| compound | space group | case | method | remark | nearest-neighbor Co–C distance [Å] | bond-stretching force constant k between Co and its nearest C neighbor [eV/Å²] | cobalt–carbon separation for the 2nd through 4th closest neighboring carbon atoms [Å] | k_stretch(Co–C) for the 2nd–4th closest C atoms to Co [eV/Å²] | interatomic separation r(Co-Si) for the 3 Si atoms closest to Co [Å] | Co–Si stretching force constant for the 3 nearest Si neighbors [eV/Å²] |
|---|---|---|---|---|---|---|---|---|---|---|
| 3C-SiC | F-43m | interstitial Co, charge +1, 2 unpaired electrons | HSE06 | from a small supercell, whose images affect the defect strongly | 1.81 | 16.2 | 2.02 | 10.7 | 2.23 | 7.4 |